Relaxed structures from a DFT study of these cases:
- bulk polar (Pca21) Hf0.5Zr0.5O2; ordered alloy, stress-free
- bulk rock-salt TiN; stress-free
- bulk CsCl-type RuAl; stress-free
- a shorted capacitor of polar (Pca21) Hf0.5Zr0.5O2 (001) on Ti-ended TiN(111) and under RuAl(110); 8 cation planes thick, ordered alloy, rock-salt TiN and CsCl-type RuAl strained to fit the film, abrupt single-domain model

They can include metastable forms, forms that only their symmetry keeps from distorting, and reference structures, such as a clean host or a free molecule. Many lattices were held, and may come from another functional. Learned potentials proposed many of the starting structures, and made any amorphous part.

A periodic stack of film and electrode (30 Al, 24 Hf, 30 N, 96 O, 30 Ru, 40 Ti and 24 Zr atoms), relaxed in r2SCAN+rVV10 with its third lattice vector free:
274
Lattice="5.2453 0 0 0.0046 15.1053 0 -1.4771 -1.88 40.414" pbc="T T T"
Zr 2.527 2.44 0
Hf 5.15 4.94 0.007
Hf 5.182 9.899 0.063
Zr 2.555 12.55 0.086
O 0.785 1.487 0.706
O 3.438 5.878 0.654
O 0.805 6.57 0.725
O 3.403 0.788 0.798
O 3.447 10.926 0.782
O 0.806 11.538 0.782
O 4.076 3.457 1.074
O 1.441 3.909 1.08
O 4.09 8.514 1.131
O 1.429 13.946 1.141
O 1.452 8.936 1.243
O 4.105 13.565 1.214
Hf 0.194 2.51 2.458
Zr 2.82 4.881 2.458
Hf 0.225 7.565 2.518
Hf 0.208 12.592 2.527
Zr 2.829 14.939 2.542
Zr 2.834 9.914 2.555
O 4.589 0.844 3.226
O 1.942 1.553 3.173
O 4.591 5.857 3.161
O 1.966 6.577 3.178
O 4.622 10.879 3.22
O 1.989 11.636 3.19
O 3.881 3.5 3.681
O 1.238 3.901 3.686
O 3.91 8.509 3.733
O 1.249 13.973 3.735
O 1.265 8.93 3.772
O 3.905 13.557 3.755
Hf -0.132 -0.17 5.04
Zr 2.486 2.521 5.012
Hf -0.135 4.858 4.999
Zr 2.49 7.545 5.054
Hf -0.129 9.886 5.055
Zr 2.498 12.581 5.058
O 3.339 0.796 5.67
O 0.728 1.538 5.714
O 3.351 5.814 5.666
O 0.712 6.564 5.693
O 3.335 10.835 5.668
O 0.709 11.61 5.691
O 4.063 3.48 6.252
O 1.416 3.906 6.256
O 4.053 8.5 6.284
O 1.41 8.925 6.294
O 4.062 13.556 6.275
O 1.417 13.973 6.261
Hf 0.215 2.545 7.546
Hf 0.208 12.593 7.549
Zr 2.822 -0.155 7.555
Zr 2.836 4.872 7.556
Hf 0.21 7.561 7.568
Zr 2.834 9.894 7.578
O 2.002 11.653 8.141
O 4.61 0.827 8.197
O 1.97 1.575 8.221
O 4.61 5.836 8.217
O 1.987 6.603 8.183
O 4.623 10.856 8.183
O 3.914 3.488 8.811
O 1.268 3.915 8.821
O 3.919 8.502 8.817
O 1.269 8.937 8.82
O 3.912 13.567 8.784
O 1.27 13.981 8.764
Hf -0.112 -0.168 10.037
Zr 2.489 2.555 10.102
Hf -0.141 4.866 10.095
Zr 2.478 7.56 10.107
Hf -0.149 9.88 10.088
Zr 2.502 12.568 10.057
O 3.3 10.805 10.631
O 0.665 11.653 10.616
O 3.363 0.815 10.681
O 3.324 5.803 10.717
O 0.689 6.599 10.712
O 0.735 1.535 10.801
O 1.421 13.982 11.247
O 4.072 13.583 11.288
O 4.058 3.482 11.373
O 1.407 3.926 11.379
O 4.017 8.497 11.352
O 1.384 8.951 11.35
Zr 2.804 -0.129 12.512
Hf 0.208 12.565 12.517
Hf 0.248 2.56 12.638
Zr 2.856 4.898 12.65
Hf 0.2 7.585 12.611
Zr 2.836 9.892 12.641
O 2.055 11.733 12.971
O 4.662 10.797 13.063
O 4.661 5.802 13.233
O 2.003 6.648 13.169
O 4.57 0.872 13.329
O 2.028 1.611 13.261
O 1.274 14.019 13.712
O 3.896 13.589 13.78
O 3.975 3.47 13.938
O 3.951 8.471 13.893
O 1.255 8.953 13.887
O 1.318 3.928 13.965
Hf -0.143 -0.261 15.01
Zr 2.462 12.549 14.96
Zr 2.445 7.577 15.128
Hf -0.196 9.911 15.147
Zr 2.53 2.616 15.191
Hf -0.186 4.896 15.186
O 3.107 10.668 15.274
O 0.549 11.782 15.276
O 3.254 5.784 15.607
O 1.021 1.332 15.701
O 0.672 6.598 15.73
O 1.362 13.926 16.15
O 3.793 1.046 16.225
O 3.96 13.59 16.311
O 1.299 8.96 16.429
O 1.266 3.804 16.53
O 3.877 8.426 16.453
O 3.949 3.574 16.552
Hf 0.059 2.226 17.321
O -0.508 10.655 17.308
Hf 0.207 12.559 17.374
Zr 2.791 10.049 17.461
Zr 2.627 -0.24 17.551
Hf 0.123 7.594 17.593
O 2.138 11.95 17.585
Zr 2.684 4.935 17.772
O 1.908 1.628 18.227
O -0.587 5.681 18.185
O 1.942 6.814 18.177
O 0.68 -0.762 18.451
Ru 4.025 -0.655 19.724
Al 3.014 1.762 19.791
Al -0.299 4.429 19.827
Ru 0.5 9.386 19.796
Ru 2.223 11.727 19.785
Ru 0.332 2.014 19.891
Ru 3.966 6.836 19.907
Al 1.414 6.911 20.024
Al 1.456 -0.908 20.093
Ru 2.309 4.281 20.134
Al 3.139 9.335 20.172
Al -0.427 11.874 20.159
Ru 2.21 0.564 21.91
Ru 3.939 3.081 21.911
Ru 0.478 5.605 21.944
Al -0.42 0.573 21.978
Al -0.385 8.135 21.981
Ru 2.223 8.097 22.027
Al 1.333 10.6 22.004
Al 3.118 13.154 21.961
Al 1.276 3.032 22.109
Al 3.124 5.665 22.099
Ru 3.951 10.653 22.081
Ru 0.493 13.136 22.07
Al 3.08 1.813 24.035
Al -0.422 4.315 24.019
Al 1.37 -0.653 24.063
Ru 3.974 -0.691 24.053
Ru 0.451 1.796 24.102
Ru 2.212 4.33 24.088
Al 1.358 6.853 24.066
Ru 4.002 6.873 24.091
Ru 0.459 9.369 24.077
Al 3.07 9.352 24.072
Al -0.413 11.892 24.11
Ru 2.205 11.893 24.066
Ru 3.977 3.073 26.138
Ru 0.475 5.566 26.099
Al 3.119 5.639 26.109
Ru 2.231 8.136 26.138
Al 1.327 10.643 26.137
Ru 3.947 10.597 26.112
Al 3.068 13.115 26.096
Ru 0.463 13.182 26.127
Al -0.432 0.551 26.187
Ru 2.207 0.564 26.161
Al 1.36 3.057 26.166
Al -0.386 8.109 26.164
Al 1.287 6.828 28.011
Al -0.414 11.882 27.984
Al 3.13 1.816 28.141
Al -0.286 4.314 28.119
Al 1.182 -0.665 28.175
Al 3.145 9.4 28.159
Ru 3.765 -0.835 28.314
Ru 2.369 4.436 28.293
Ru 0.51 1.859 28.419
Ru 3.952 6.889 28.39
Ru 0.521 9.352 28.359
Ru 2.157 11.845 28.372
Ti -0.71 -0.447 30.502
Ti 1.857 0.983 30.519
Ti -0.755 2.538 30.529
Ti 1.82 3.973 30.508
Ti -0.82 5.577 30.516
Ti 1.923 7.072 30.546
Ti -0.732 8.505 30.455
Ti 1.817 10.104 30.486
Ti -0.777 11.562 30.547
Ti 1.942 13.105 30.495
N 2.745 8.582 31.635
N 0.14 13.096 31.616
N 2.781 -0.485 31.686
N 0.13 1.044 31.695
N 2.724 2.511 31.665
N 0.09 4.036 31.673
N 2.711 5.519 31.651
N 0.134 7.046 31.651
N 0.119 10.072 31.661
N 2.744 11.599 31.676
Ti 3.618 7.057 32.838
Ti 0.993 8.576 32.828
Ti 3.616 10.066 32.825
Ti 1.013 11.604 32.829
Ti 3.64 13.114 32.846
Ti 0.993 -0.497 32.861
Ti 3.614 1.029 32.866
Ti 0.996 2.529 32.857
Ti 3.597 4.036 32.854
Ti 0.982 5.534 32.862
N -0.752 -0.484 34.085
N 1.868 1.019 34.097
N -0.759 2.534 34.104
N 1.862 4.037 34.109
N -0.766 5.538 34.099
N 1.864 7.04 34.076
N -0.75 8.553 34.068
N 1.875 10.074 34.056
N -0.751 11.593 34.068
N 1.87 13.112 34.073
Ti 2.754 -0.494 35.32
Ti 0.115 1.016 35.342
Ti 0.132 7.055 35.32
Ti 2.732 8.551 35.301
Ti 0.133 10.079 35.29
Ti 2.718 11.605 35.293
Ti 0.127 13.106 35.32
Ti 2.728 2.53 35.358
Ti 0.114 4.037 35.353
Ti 2.753 5.533 35.358
N 0.976 -0.493 36.523
N 3.64 1.034 36.538
N 3.594 4.04 36.548
N 0.985 5.541 36.543
N 3.607 7.044 36.532
N 1.023 8.57 36.46
N 3.646 10.071 36.456
N 0.98 11.582 36.475
N 3.583 13.107 36.51
N 1.01 2.512 36.58
Ti 1.897 10.058 37.548
Ti 1.913 0.959 37.633
Ti -0.735 2.563 37.623
Ti -0.691 8.55 37.567
Ti -0.759 11.603 37.579
Ti 1.773 13.091 37.643
Ti -0.83 -0.493 37.656
Ti 1.87 4.031 37.687
Ti -0.746 5.538 37.7
Ti 1.817 7.08 37.659
O 2.822 8.628 38.733
O 0.2 10.106 38.733
O 2.733 -0.622 38.879
O -0.054 13.032 38.904
O -0.055 7.141 39.009
O 2.619 11.632 38.959
Zr 1.017 5.646 40.404
Hf 3.598 13.108 40.37

A periodic stack of film and electrode (30 Al, 24 Hf, 30 N, 96 O, 30 Ru, 40 Ti and 24 Zr atoms), relaxed in r2SCAN+rVV10 with its third lattice vector free:
274
Lattice="5.2453 0 0 0.0046 15.1053 0 -2.1869 6.4293 40.4721" pbc="T T T"
Hf 4.98 14.999 0.073
O 0.762 1.555 0.705
O 3.522 6.039 0.703
O 0.826 6.602 0.672
O 3.388 10.993 0.653
O 3.359 0.954 0.764
O 0.745 11.594 0.751
O 4.062 3.547 1.14
O 1.423 3.998 1.12
O 1.346 14.015 1.126
O 4.04 8.652 1.186
O 1.382 8.982 1.243
O 3.988 13.587 1.26
Hf 0.165 2.584 2.41
Zr 2.82 4.971 2.383
Hf 0.167 7.612 2.424
Zr 2.774 9.981 2.454
Hf 0.148 12.639 2.475
Zr 2.743 15.009 2.47
O 4.518 0.926 3.222
O 1.88 1.576 3.226
O 4.543 5.973 3.243
O 1.91 6.622 3.194
O 1.904 11.659 3.222
O 4.521 11.001 3.253
O 3.828 3.596 3.693
O 1.192 3.945 3.693
O 3.827 8.624 3.723
O 1.18 8.967 3.745
O 1.176 14.012 3.719
O 3.818 13.667 3.76
Zr 2.455 2.593 4.964
Hf -0.164 4.92 4.962
Zr 2.458 7.603 4.976
Hf -0.17 9.953 4.993
Zr 2.457 12.644 5.001
Hf -0.181 15.012 4.985
O 3.34 5.926 5.733
O 3.331 10.96 5.747
O 3.329 16.001 5.733
O 0.7 1.56 5.763
O 0.713 6.583 5.77
O 0.701 11.624 5.771
O 4.042 3.568 6.247
O 1.398 3.936 6.247
O 4.043 8.601 6.272
O 1.405 8.967 6.274
O 4.042 13.644 6.285
O 1.395 14.007 6.263
Hf 0.153 2.585 7.512
Zr 2.774 4.936 7.503
Hf 0.17 7.625 7.511
Zr 2.779 9.981 7.525
Hf 0.165 12.663 7.526
Zr 2.776 15.01 7.517
O 1.9 1.592 8.261
O 4.522 5.975 8.294
O 1.897 6.619 8.292
O 4.537 10.994 8.301
O 1.913 11.67 8.274
O 4.516 16.034 8.306
O 3.827 3.588 8.775
O 1.189 3.949 8.781
O 3.841 8.623 8.81
O 1.198 8.983 8.814
O 3.835 13.654 8.819
O 1.191 14.025 8.811
Zr 2.461 2.552 10.048
Hf -0.161 4.94 10.02
Zr 2.469 7.622 10.053
Hf -0.167 9.966 10.053
Zr 2.45 12.67 10.07
Hf -0.196 14.999 10.068
O 3.36 5.961 10.819
O 3.345 10.973 10.824
O 0.716 11.625 10.815
O 0.67 16.687 10.773
O 0.734 6.579 10.875
O 3.344 16.018 10.881
O 4.036 3.601 11.273
O 1.395 3.943 11.315
O 1.376 14.015 11.345
O 4.069 8.609 11.36
O 1.424 8.971 11.359
O 4.016 13.646 11.374
Hf 0.134 2.611 12.532
Zr 2.782 4.941 12.554
Hf 0.208 7.636 12.597
Zr 2.819 9.981 12.602
Hf 0.162 12.641 12.574
Zr 2.748 14.961 12.698
O 1.826 16.705 13.184
O -0.709 5.999 13.418
O 1.904 6.587 13.444
O -0.669 10.939 13.383
O 1.92 11.653 13.365
O 4.402 16.178 13.577
O 3.875 3.61 13.757
O 1.108 14.022 13.846
O 1.252 3.904 13.851
O 3.917 8.577 13.911
O 1.294 8.988 13.915
O 3.907 13.515 13.888
Zr 2.548 17.462 14.961
Hf -0.107 4.883 15.055
Hf -0.168 9.922 15.136
Zr 2.374 12.774 15.117
Zr 2.486 7.63 15.18
Hf -0.468 14.969 15.19
O 3.759 11.277 16.048
O 0.938 16.375 15.996
O 1.194 6.194 16.116
O 1.115 11.3 16.099
O 3.866 3.755 16.168
O 3.829 6.268 16.158
O 0.931 13.77 16.342
O 1.255 3.662 16.383
O 1.176 8.762 16.44
O 3.844 8.78 16.435
O 3.706 16.391 16.487
O 3.664 13.74 16.603
Zr 2.194 15.164 17.239
Zr 2.533 4.988 17.437
Hf -0.083 7.367 17.396
Hf -0.196 12.327 17.43
Hf -0.161 17.741 17.447
Zr 2.511 10.08 17.546
O 0.713 10.717 18.675
O 3.367 11.959 18.703
O 0.796 16.396 18.718
O 3.363 18.072 18.695
O 0.685 13.552 18.872
O 3.267 15.056 18.976
Ti -1.072 4.49 19.972
Ti 1.53 6.037 20.002
Ti -1.037 10.505 20.019
Ti 1.653 18.093 20.009
Ti 4.129 7.507 20.07
Ti 1.484 9.08 20.055
Ti 1.57 12.037 20.094
Ti -1.071 13.555 20.124
Ti -1.082 16.569 20.094
Ti 1.496 15.058 20.156
N 2.428 4.503 21.147
N -0.209 6.007 21.113
N 2.374 7.533 21.112
N -0.172 18.083 21.147
N -0.244 9.014 21.165
N 2.428 10.527 21.189
N -0.196 12.039 21.192
N 2.41 13.552 21.228
N -0.227 15.06 21.241
N 2.426 16.578 21.199
Ti 0.657 4.498 22.317
Ti 3.286 5.991 22.324
Ti 0.662 7.507 22.336
Ti 3.271 9.024 22.349
Ti 0.633 10.532 22.371
Ti 3.296 12.033 22.389
Ti 0.668 13.554 22.419
Ti 3.315 15.07 22.393
Ti 0.677 16.578 22.386
Ti 3.289 18.104 22.367
N -1.071 4.498 23.575
N 1.542 5.997 23.575
N -1.096 7.51 23.586
N 1.521 9.018 23.593
N -1.094 10.52 23.615
N 1.533 12.034 23.624
N -1.085 13.547 23.63
N 1.546 15.076 23.628
N -1.071 16.592 23.618
N 1.557 18.099 23.594
Ti 2.434 4.495 24.827
Ti -0.213 6.002 24.823
Ti 2.407 7.502 24.814
Ti -0.222 9.02 24.828
Ti 2.392 10.516 24.84
Ti -0.191 18.1 24.839
Ti -0.224 12.022 24.856
Ti 2.42 13.567 24.87
Ti -0.205 15.054 24.865
Ti 2.411 16.569 24.859
N 0.692 4.495 26.016
N 3.307 6.02 26.014
N 0.651 7.484 25.986
N 3.245 9.014 25.998
N 3.288 12.034 26.012
N 0.671 13.556 26.034
N 0.657 16.587 26.049
N 3.323 18.114 26.037
N 0.643 10.53 26.068
N 3.29 15.049 26.068
Ti 1.562 12.059 27.146
Ti -1.13 16.565 27.146
Ti -1.037 4.562 27.183
Ti 1.541 5.992 27.151
Ti -1.075 7.544 27.161
Ti 1.497 8.974 27.177
Ti -1.161 10.531 27.192
Ti -1.024 13.524 27.208
Ti 1.524 15.13 27.239
Ti 1.612 18.061 27.174
Ru 0.277 6.654 29.256
Ru -1.361 11.806 29.316
Ru 0.273 14.277 29.339
Ru 2.081 16.734 29.309
Ru 2.266 9.382 29.364
Ru -1.568 19.172 29.391
Al 2.909 6.713 29.531
Al -0.386 9.199 29.504
Al 2.9 14.247 29.559
Al 1.077 19.299 29.565
Al 1.223 11.782 29.712
Al -0.515 16.77 29.698
Ru 2.063 5.439 31.516
Al -0.571 5.457 31.503
Ru -1.408 7.981 31.498
Al 1.219 7.961 31.471
Al 1.174 15.525 31.546
Ru 0.345 10.47 31.551
Al 2.988 10.54 31.571
Al -0.534 12.991 31.561
Ru 2.088 13.048 31.612
Ru -1.45 15.491 31.604
Ru 0.32 18.047 31.591
Al 2.927 18 31.587
Ru 0.345 6.707 33.557
Al 2.964 6.714 33.56
Al -0.532 9.223 33.597
Ru 2.087 9.222 33.563
Ru -1.408 11.739 33.63
Al 1.209 11.76 33.638
Ru 0.308 14.267 33.62
Ru 2.076 16.76 33.62
Ru -1.406 19.306 33.607
Al 1.218 19.292 33.632
Al 2.937 14.244 33.708
Al -0.555 16.779 33.678
Ru -1.405 7.958 35.616
Al 1.213 7.975 35.648
Al 2.933 10.443 35.634
Al 1.193 15.513 35.628
Al -0.481 20.581 35.639
Ru 0.342 10.489 35.687
Al -0.567 13.013 35.701
Al 2.988 18.035 35.691
Ru 0.364 18.053 35.718
Ru 2.133 20.563 35.659
Ru 2.024 12.981 35.763
Ru -1.451 15.503 35.768
Al 2.872 6.866 37.531
Al -0.478 9.103 37.533
Ru -1.551 11.679 37.728
Ru 1.937 16.813 37.746
Al 1.474 19.326 37.718
Ru 0.339 6.646 37.779
Ru 2.101 9.304 37.809
Al 1.037 11.803 37.8
Al 3.019 14.08 37.754
Ru 0.32 14.364 37.756
Al -0.707 16.822 37.773
Ru -1.149 19.265 37.77
O -1.399 21.194 38.872
O -1.291 9.835 39.051
O 2.021 14.93 39.053
O 1.216 10.634 39.259
O -0.618 15.706 39.267
O 1.344 20.444 39.27
Hf 2.966 11.369 40.325
Zr 0.323 9.034 40.353
Zr 0.302 14.094 40.416
Hf 2.925 16.392 40.389
Zr 0.232 19.023 40.404
